DFT results

Compound & Symmetry & Functional & Density of states within about 0.4 eV of the Fermi level [states/eV per atom] \\
\hline
Ti$_2$SiAs$_3$ & P$\bar{4}$m2 & OFR2 & 0.333 \\